[LDA] tetragonal AgAlTiSe₄ in I4̄: onset of strong absorption (10 per μm) = 1.536 eV, reflectance at 589 nm = 34.63 %, refractive index at 589 nm = 3.379, extinction coefficient at 589 nm = 1.225, refractive index at 193 nm = 1.842, extinction coefficient at 193 nm = 1.715
[r²SCAN] trigonal CsKTeF₆ in P312, shear strain of +3.6% between the [0001] and [112̄0] directions: onset of strong absorption (10 per μm) = 4.652 eV, reflectance at 589 nm = 4.675 %, refractive index at 589 nm = 1.552, extinction coefficient at 589 nm = 0.000, refractive index at 193 nm = 1.346, extinction coefficient at 193 nm = 0.001
[HSE] triclinic Ti₂Al₃InN₆ in P1: onset of strong absorption (10 per μm) = 1.216 eV, reflectance at 589 nm = 37.09 %, refractive index at 589 nm = 2.249, extinction coefficient at 589 nm = 1.935, refractive index at 193 nm = 2.410, extinction coefficient at 193 nm = 2.152
[GGA-PBEsol] rhombohedral calcium fluorosilicate in R3̄, +1% axial strain in the [0001] direction: onset of strong absorption (10 per μm) = 8.833 eV, reflectance at 589 nm = 2.765 %, refractive index at 589 nm = 1.399, extinction coefficient at 589 nm = 0.000, refractive index at 193 nm = 1.486, extinction coefficient at 193 nm = 0.000
[GGA-PBEsol] orthorhombic Ag₂AsOF₅ in Imm2, -2% isotropic strain within the (001) plane: onset of strong absorption (10 per μm) = 5.083 eV, reflectance at 589 nm = 7.197 %, refractive index at 589 nm = 1.728, extinction coefficient at 589 nm = 0.080, refractive index at 193 nm = 1.882, extinction coefficient at 193 nm = 0.430
[DD-RSH-CAM] SnSi5N8 in Pm, +6.75% shear strain between [010] and [001] (remark: doubtful: differences from other cells or methods may come from unequal k-meshes, smearings or other settings): onset of strong absorption (10 per μm) = 6.419 eV
[TASK] In4Al2Sb3As3 in P-4m2, +2.4% biaxial strain in the (001) plane, other dimensions held: onset of strong absorption (10 per μm) = 2.038 eV, reflectance at 589 nm = 32.74 %, refractive index at 589 nm = 3.586, refractive index at 193 nm = 1.364, extinction coefficient at 193 nm = 2.371
[TASK] Hg3CdS4 in P-43m, on the lattice of Pb3CdS4: onset of strong absorption (10 per μm) = 1.732 eV, reflectance at 589 nm = 25.00 %, refractive index at 589 nm = 2.815, extinction coefficient at 589 nm = 0.678, refractive index at 193 nm = 1.529, extinction coefficient at 193 nm = 0.058
[GW (G₀W₀@HSE06)] tetragonal Pb₂Zn₂SeTe₃ in P4̄m2, lattice fixed to that of Cd₂Zn₂SeTe₃: onset of strong absorption (10 per μm) = 2.151 eV, reflectance at 589 nm = 34.44 %, refractive index at 589 nm = 3.799, extinction coefficient at 589 nm = 0.385, refractive index at 193 nm = 1.641, extinction coefficient at 193 nm = 2.534
[HSE] monoclinic BaSb₃ in P2₁/c: onset of strong absorption (10 per μm) = 1.321 eV, reflectance at 589 nm = 45.41 %, refractive index at 589 nm = 4.132, extinction coefficient at 589 nm = 1.986, refractive index at 193 nm = 0.919, extinction coefficient at 193 nm = 1.969
[r²SCAN] MgHg3STe3 in Pmm2: onset of strong absorption (10 per μm) = 1.770 eV, reflectance at 589 nm = 35.21 %, refractive index at 589 nm = 3.615, extinction coefficient at 589 nm = 1.010, refractive index at 193 nm = 1.795, extinction coefficient at 193 nm = 1.987
[r²SCAN] monoclinic AgBi₂S₃F in P2₁/m: onset of strong absorption (10 per μm) = 2.150 eV, reflectance at 589 nm = 39.54 %, refractive index at 589 nm = 4.357, extinction coefficient at 589 nm = 0.360, refractive index at 193 nm = 1.330, extinction coefficient at 193 nm = 2.065
[r2SCAN+D4] tetragonal antimonyl iodide in P4/nmm: onset of strong absorption (10 per μm) = 2.575 eV, reflectance at 589 nm = 29.21 %, refractive index at 589 nm = 3.352, extinction coefficient at 589 nm = 0.007, refractive index at 193 nm = 1.247, extinction coefficient at 193 nm = 2.034
[LC-ωPBE] HgMgTe2 in P3m1: onset of strong absorption (10 per μm) = 5.280 eV, reflectance at 589 nm = 14.41 %, refractive index at 589 nm = 2.224, extinction coefficient at 589 nm = 0.000, refractive index at 193 nm = 2.827, extinction coefficient at 193 nm = 0.593
[HSE] tetragonal AgCuSO₄ in I4̄: onset of strong absorption (10 per μm) = 5.253 eV, reflectance at 589 nm = 8.032 %, refractive index at 589 nm = 1.791, extinction coefficient at 589 nm = 0.000, refractive index at 193 nm = 1.951, extinction coefficient at 193 nm = 0.124
[DD-r2SCANH] reidite (zirconium silicate) in I4₁/a, P = 4 GPa: onset of strong absorption (10 per μm) = 7.121 eV, reflectance at 589 nm = 9.832 %, refractive index at 589 nm = 1.914, extinction coefficient at 589 nm = 0.000, refractive index at 193 nm = 2.210, extinction coefficient at 193 nm = 0.000; vs observed: ZrSiO4 (zircon, I41/amd) at ambient pressure: refractive index = 1.95 (at 589 nm)